Calculated properties

PbSnSTe (R3m) by GGA-PBEsol -> volume per atom 28.2 Å³ per atom